HSE06 run on Ca2IrCuN in P4/mmm, neutral Cu vacancy, 30-atom cell, from the pure elements (remark: doubtful: it includes the strain energy of another functional's geometry) finished: energy of formation = 0.04 eV
optB88-vdW run on CaCl2, (101) film, about 14 Å thick, with F for the outermost Cl finished: CBM depth below vacuum = 0.58 eV
PBEsol run on TiMn2Ga5 in I4/mmm, (100) surface, 9.5 Å film finished: theoretical electronic band gap = 0.00 eV
HSE06 run on rhombohedral Cs4ZnAs2 in R-3m finished: theoretical largest eigenvalue gap in the neighborhood of the Fermi level = 1.321 eV, theoretical occupied-unoccupied gap = 1.321 eV
optB86b-vdW run on trigonal Pb7Ga2 in P-31m finished: cell volume per atom = 28.6 Å³ per atom
HSE06 run on zincblende AlAs in F-43m, Bi_{As}, 3.7% Bi finished: lattice parameter a = 5.706 Å, ⟨d_NN⟩ (dopant site, 4-fold coordination) = 2.639 Å, ΔV/V (per-atom volumes) = 1.276 %
r2SCAN+SOC run on orthorhombic Zr3S in Cmcm finished: density of states within about 0.2 eV of the Fermi energy = 0.537 states/eV per atom
r2SCAN run on orthorhombic TaNbCo in Fmmm finished: formation energy from the elements = -0.15 eV atom⁻¹
r2SCAN run on rhombohedral SrUO4, (11-20) facet, 5.8 Å film finished: CBM depth below vacuum = 2.91 eV
r2SCAN run on monoclinic ordered In0.4Ga0.6P in C2, neutral V_{Ga} (site 2 of 2), 30-atom cell finished: average nearest-neighbor outward relaxation at the defect site = -0.148 Å, maximum displacement of a host atom from its unrelaxed position = 0.241 Å
AM05 run on tetragonal BaCuPS4 in I-4 finished: theoretical electronic band gap = 2.40 eV
HSE06 run on MgPd5Al4 in P4/mmm, (110) surface, 6.4 Å film finished: theoretical electronic band gap = 0.00 eV
HSE06 run on trigonal GaBNP in P3m1, (11-20) facet, 7.9 Å film finished: ionization energy = 5.67 eV
PBEsol run on ilmenite NiTiO3 in R-3, Pt substituting for Ti, 1 in 8 finished: net spin magnetic moment per cell = 16 μB, maximum spin magnetic moment on a single atom = 1.495 μB
MS-PBEl run on TaMoAs2 in P-3m1, (10-10) surface, 11.5 Å film finished: theoretical electronic band gap = 0.00 eV
PBEsol run on CdS in P1, neutral S vacancy (site 2 of 6), 36-atom cell finished: average nearest-neighbor outward relaxation at the defect site = -0.410 Å, maximum displacement of a host atom from its unrelaxed position = 0.659 Å